Simulation summary

CuMgP (110) surface (F-43m, #216), d_slab = 4.1 Å by DFT (LDA) (remark: doubtful: it includes the strain energy of another functional's geometry) => surface energy 0.83 J/m²
Y3InS (Cmcm), (100) surface, 5.8 Å film by HISS (remark: doubtful: it includes the strain energy of another functional's geometry) => surface energy 1.22 J/m²
Zn3MgS4 (010) surface (Cm, #8), d_slab = 3.8 Å by r2SCAN+D3(BJ) (remark: doubtful: it includes the strain energy of another functional's geometry) => surface energy 0.56 J/m²
Zn3Cd2SSe4 (100) surface (C2, #5), d_slab = 13.7 Å by DFT-HSE06 => surface energy 0.70 J/m²
Li2BaCd2Ge2 (R-3m), (10-11) surface, 11.7 Å film by TM (remark: doubtful: it includes the strain energy of another functional's geometry) => surface energy 0.85 J/m²
RuO3 (11-20) surface (P6322, #182), d_slab = 9.4 Å by HSE12 (remark: doubtful: it includes the strain energy of another functional's geometry) => surface energy 0.03 J/m²
GaInLa2 (110) surface (Fm-3m, #225), d_slab = 10.8 Å by rev-vdW-DF2 (remark: doubtful: it includes the strain energy of another functional's geometry) => surface energy 0.94 J/m²
InAuSb (110) surface (F-43m, #216), d_slab = 7.1 Å by DFT-HSE06 (remark: doubtful: it includes the strain energy of another functional's geometry) => surface energy 0.35 J/m²
Na2CdGeO4 (I-4), (100) surface, 5.1 Å film by DFT-r2SCAN => surface energy 0.82 J/m²
IrBaGe (001) surface (P213, #198), d_slab = 10.1 Å by PET-MAD-S 1.6 (machine-learned potential) => surface energy 1.02 J/m²
Al4PdSi (11-20) surface (R-3m, #166), d_slab = 8.5 Å by PET-OMat-S (machine-learned potential) => surface energy 0.94 J/m²
Ga2In2N3As (11-20) surface (R3m, #160), d_slab = 3.5 Å by rev-vdW-DF2 (remark: doubtful: it includes the strain energy of another functional's geometry) => surface energy 0.78 J/m²
MnScGe (10-10) surface (P-62m, #189), d_slab = 22.6 Å by DFT-HSE06 (remark: doubtful: it includes the strain energy of another functional's geometry) => surface energy 1.62 J/m²
Zn2MgS3 (010) surface (Imm2, #44), d_slab = 17.4 Å by DFT (LDA) (remark: doubtful: it includes the strain energy of another functional's geometry) => surface energy 0.70 J/m²
Au4LaBa (11-20) surface (P6/mmm, #191), d_slab = 9.5 Å by SOGGA (remark: doubtful: it includes the strain energy of another functional's geometry) => surface energy 0.93 J/m²
Sc6PAs5 (010) surface (C2/m, #12), d_slab = 5.7 Å by DFT (LDA) (remark: doubtful: it includes the strain energy of another functional's geometry) => surface energy 1.70 J/m²
WPd2Ag (P4/mmm), (110) surface, 3.9 Å film by DFT-PBEsol => surface energy 2.10 J/m²
Ir6Hf5Mg (001) surface (Immm, #71), d_slab = 13.0 Å by DFT-HSE06 (remark: doubtful: it includes the strain energy of another functional's geometry) => surface energy 2.20 J/m²
Ni2Cu2Al3 (R3m), (11-20) surface, 6.7 Å film by DFT-HSE06 (remark: doubtful: it includes the strain energy of another functional's geometry) => surface energy 1.38 J/m²
Sn2In4Au3 (100) surface (I-4m2, #119), d_slab = 9.3 Å by HSEsol (remark: doubtful: it includes the strain energy of another functional's geometry) => surface energy 0.71 J/m²
AuPd2Ba (11-20) surface (R-3m, #166), d_slab = 9.2 Å by HISS (remark: doubtful: it includes the strain energy of another functional's geometry) => surface energy 0.80 J/m²
Co2PrB2 (101) surface (I4/mmm, #139), d_slab = 6.6 Å by DFT-PBEsol => surface energy 2.58 J/m²
Al2NiY (100) surface (Cmmm, #65), d_slab = 6.2 Å by DFT-PBEsol => surface energy 1.62 J/m²
Ga4In3Ge2 (10-10) surface (P-62m, #189), d_slab = 12.5 Å by DFT-r2SCAN => surface energy 0.46 J/m²
Al2HfSc4 (10-11) surface (R-3m, #166), d_slab = 12.3 Å by DFT-r2SCAN => surface energy 1.50 J/m²
Zn2CdS3 (100) surface (Imm2, #44), d_slab = 7.7 Å by rev-vdW-DF2 (remark: doubtful: it includes the strain energy of another functional's geometry) => surface energy 0.54 J/m²
NiCoZr2 (010) surface (P21/m, #11), d_slab = 6.0 Å by SevenNet-0 (machine-learned potential) => surface energy 1.74 J/m²
Sn3Cu2Au (11-20) surface (R-3, #148), d_slab = 7.3 Å by DFT-PBEsol => surface energy 0.89 J/m²
CaRbCl3 (11-20) surface (R3c, #161), d_slab = 3.8 Å by PBEsol+D3 (remark: doubtful: it includes the strain energy of another functional's geometry) => surface energy 0.43 J/m²
Ni5Pd2Co (001) surface (Immm, #71), d_slab = 15.0 Å by PET-OMat-S (machine-learned potential) => surface energy 2.26 J/m²
GaPt2CaSi (100) surface (P4/nmm, #129), d_slab = 8.3 Å by HSE12s (remark: doubtful: it includes the strain energy of another functional's geometry) => surface energy 1.04 J/m²
IrRu3Hf4 (100) surface (I4/mmm, #139), d_slab = 4.6 Å by HISS (remark: doubtful: it includes the strain energy of another functional's geometry) => surface energy 2.38 J/m²